Task: estimate the r2SCAN result for V_O–H complex near the a-HfO2/a-In2O3 interface (2.0 Å into the amorphous HfO2 from interface 1) (remark: one site in one model; a lower structure may be missing; the passivant doesn't stay bonded at the defect; binding against interstitial H probably comes from the glass's unlike sites, not an attraction; not checked against measurements).
Answer: binding energy (positive if bound) relative to interstitial H 5.4 Å into the amorphous HfO2 (Fermi level at mid-gap of amorphous In2O3) 0.70 eV